Computed values

Pm-3m KZnF3(110) on Fm-3m CaF2(110) by r²SCAN+rVV10 -> ideal work of separation 0.79 J m⁻², minimum atom–atom distance between film and substrate 2.25 Å, interfacial dipole shift 1.87 eV
interface between Bi(0001) and KCl(001) (rock salt structure) by r²SCAN+rVV10 (remark: this method failed a lab check: a work of adhesion's change between two substrates) -> ideal work of separation 0.18 J m⁻², metal–substrate work of adhesion W$_a$ (not exceeding 2σ_metal) 0.18 J m⁻², contact angle 116 deg
Ti$_2$Ga$_3$/ZnO(0001) contact by r²SCAN with HSE06 band edges (remark: this method failed its lab check) -> Schottky barrier to the conduction band -0.85 eV, Schottky barrier to the valence band 3.34 eV
PtSb/4H-SiC(0001) contact by r²SCAN with HSE06 band edges (remark: this method failed its lab check) -> Schottky barrier to the conduction band 1.76 eV, Schottky barrier to the valence band 1.38 eV
cubic ScAs(100) grown on hexagonal K$_3$P(10$\bar{1}$1) by r²SCAN+rVV10 -> minimum atom–atom distance between film and substrate 3.29 Å, interfacial dipole shift 2.42 eV
film of W$_3$Sn on a-Al$_2$O$_3$ by r2SCAN (remark: a learned potential made the glass; this method failed a lab check: effective work function on HfO₂) -> effective work function 4.448 eV
Fm-3m YSb(100) on Fm-3m TmN(100) by r²SCAN+rVV10 -> minimum atom–atom distance between film and substrate 2.29 Å, interfacial dipole shift 0.79 eV
Ti$_5$Sn$_3$/AlGaSb$_2$(110) contact by r²SCAN with HSE06 band edges (remark: this method failed its lab check) -> Schottky barrier to the conduction band 0.30 eV, Schottky barrier to the valence band 0.55 eV
cubic CoSi$_2$(111) grown on orthorhombic PdF$_4$(110) by r²SCAN+rVV10 -> minimum atom–atom distance between film and substrate 1.59 Å, interfacial dipole shift -3.38 eV
cubic ScAl$_3$(111) grown on cubic MgRh$_2$O$_4$(111) by r²SCAN+rVV10 -> minimum atom–atom distance between film and substrate 1.84 Å, interfacial dipole shift 2.27 eV
1L TiS$_3$/TiTe$_2$ interface by r²SCAN+rVV10 -> work per unit area to rigidly separate the interface 0.286 J m⁻², equilibrium interlayer distance d$_{eq}$ 3.506 Å, contact work function 5.010 eV, change in E$_{vac}$ after adding the 2D layer 0.105 eV
zinc-blende AgI(110)/tetragonal InGaSb$_2$(100) [zincblende (110)] junction, lattice match 3 by r²SCAN+rVV10 with dielectric-dependent hybrid r²SCAN band edges (remark: this method missed its lab check) -> valence-band edge of the film above that of the substrate -1.43 eV, conduction-band edge of the film above that of the substrate 1.48 eV
Fe2P-type Pd$_2$Si(10$\bar{1}$0) grown on rhombohedral CaCN$_2$(11$\bar{2}$0) by r²SCAN+rVV10 (remark: this method failed a lab check: work of separation) -> ideal work of separation 0.94 J m⁻²
cubic MgS(100) grown on monoclinic InTaO$_4$(110) by r²SCAN+rVV10 -> ideal work of separation 0.86 J m⁻², minimum atom–atom distance between film and substrate 1.91 Å, interfacial dipole shift -0.10 eV
hexagonal CuI(10$\bar{1}$0)/orthorhombic Te$_2$SO$_7$(010) junction by r²SCAN+rVV10 with HSE06 band edges -> valence-band edge of the film above that of the substrate 3.88 eV, conduction-band edge of the film above that of the substrate 1.65 eV
cubic LaSb(100) grown on orthorhombic BiVO$_4$(010) by r²SCAN+rVV10 -> minimum atom–atom distance between film and substrate 2.49 Å, interfacial dipole shift -1.08 eV
In$_{0.4375}$Al$_{0.5625}$As/In$_{0.5625}$Al$_{0.4375}$As heterojunction, coherently strained to (001)-oriented InP by HSE06+SOC -> conduction-band edge of the second layer above that of the first layer -0.169 eV, valence-band edge of the first layer above that of the second layer -0.066 eV, calculated E$_g$(first layer) 1.528 eV, calculated E$_g$(second layer) 1.293 eV
cubic Nb$_3$Sn(110) grown on rhombohedral LaAlO$_3$(11$\bar{2}$0) by r²SCAN+rVV10 -> minimum atom–atom distance between film and substrate 2.02 Å, interfacial dipole shift 0.39 eV
amorphous Hf0.7Ga0.3O1.13N0.48 on GaN by r²SCAN with hybrid band edges (remark: a learned potential made the glass; this method failed a lab check: barrier for electrons) -> conduction-band edge of the insulator above that of the semiconductor 1.214 eV
Hg$_{0.5}$Zn$_{0.5}$S/Ge heterojunction, coherently strained to (110)-oriented GaAs by HSE06+SOC (remark: this method failed a lab check: barrier for electrons) -> conduction-band edge of the second layer above that of the first layer 0.628 eV
film of largely disordered LuRu on a-ZrO$_2$, with 2 interfacial O atoms per nm² by r2SCAN (remark: a learned potential made the glass; this method failed its lab check) -> effective work function 3.706 eV
B in place of Si at the interface of NiSi(010) on Si(001), 1.69×10¹⁴ per cm² by HSE06 (remark: an idealized interface; the same calculation in r2SCAN failed its lab check) -> E$_{seg}$ (from bulk Si) -1.28 eV, energy to transfer the dopant from the NiSi interior to the interface -1.48 eV, dopant energy difference (NiSi interior minus Si interior) 0.20 eV, ΔSBH for electrons (doped − undoped) 0.12 eV
trigonal Ca(OH)$_2$(0001) grown on face-centered cubic Pt(111), which rearranged by r²SCAN+rVV10 (remark: this method missed its lab check) -> film-normal component of the film material's bulk static dielectric tensor 4.34, bulk electronic dielectric constant of the film material normal to the interface 2.49
body-centered cubic Mo(111) grown on trigonal CaCd$_2$As$_2$(0001) by r²SCAN+rVV10 (remark: this method failed a lab check: work of separation) -> ideal work of separation 2.90 J m⁻²